First-principles data

r²SCAN+rVV10 run on isolated Co adatom on Al(111) under 1.5% biaxial tensile strain (remark: this method missed its lab check on metal adatoms; the adatom is metastable, as it's lower once it enters or rearranges the surface; functionals disagree on its spin) finished: adsorption energy relative to the free atom (negative = bound) = -3.230 eV